{"compound": "Al3Sc", "space_group": "Pm-3m", "system": "free-standing 1.18 nm thick (111) film, 5 atomic layers, with 3.5 N atoms/nm² adsorbed in an ordered layer on the top face", "method": "r2SCAN meta-GGA", "remark": "not checked against measurements", "energy of adsorption per nitrogen atom from 1/2 N2, negative when bound, neglecting zero-point vibrations [eV]": -1.39}